1. Sm$_{5}$V$_{2}$O$_{12}$ (No. 12): r2SCAN+U (remark: 4f levels left out) calculated least direct gap 0.99 eV
2. LuRhO$_{3}$ perovskite: HSE06 calculated least direct gap 2.80 eV, calculated band gap with spin-orbit coupling 2.75 eV; vs measured: band gap = 2.2 eV (perovskite, approximate)
3. diamond cubic Si (Fd-3m): GW (G0W0@r2SCAN) calculated least direct gap 3.39 eV, quasiparticle weight at valence top 0.77, quasiparticle weight at conduction bottom 0.79; vs measured: smallest direct gap = 3.4 eV (300 K)
4. CoGa$_{2}$TeO$_{8}$ (No. 65): HSE06 calculated least direct gap 2.43 eV, calculated band gap with spin-orbit coupling 2.39 eV
5. SrMg$_{2}$As$_{2}$ (No. 164): HSE06 calculated least direct gap 2.38 eV, calculated band gap with spin-orbit coupling 1.86 eV
6. Rb$_{2}$SnCl$_{4}$F$_{2}$ (No. 12): HSE06 calculated least direct gap 4.79 eV, calculated band gap with spin-orbit coupling 4.79 eV, calculated least direct gap with spin-orbit coupling 4.79 eV
7. FrAgThS$_{3}$ (No. 63): r2SCAN+rVV10 calculated least direct gap 2.80 eV, calculated band gap with spin-orbit coupling 2.75 eV, calculated least direct gap with spin-orbit coupling 2.79 eV
8. K$_{2}$TlAcO$_{4}$ (No. 10): r²SCAN calculated least direct gap 1.42 eV, calculated band gap with spin-orbit coupling 0.87 eV
9. SrY$_{2}$Si$_{3}$O$_{10}$ (No. 2): GW (G0W0@r2SCAN) calculated least direct gap 8.12 eV, quasiparticle weight at valence top 0.80, quasiparticle weight at conduction bottom 0.86, calculated band gap with spin-orbit coupling 8.02 eV, calculated least direct gap with spin-orbit coupling 8.12 eV
10. Cu$_{3}$Ta$_{7}$O$_{19}$ (No. 176): HSE06 calculated least direct gap 2.63 eV, calculated band gap with spin-orbit coupling 2.43 eV, calculated least direct gap with spin-orbit coupling 2.60 eV
11. V$_{4}$O$_{5}$F$_{7}$ (No. 1): r2SCAN+U calculated least direct gap 1.46 eV
12. Rb$_{2}$Pu$_{2}$HfSe$_{6}$ (No. 12): HSE06 calculated least direct gap 2.15 eV